Calculated properties

rock-salt ZnO (space group Fm-3m), started as rocksalt | MACE-MPA-0 (machine-learned potential) | energy relative to the P42/mmc phase -151.0 meV/atom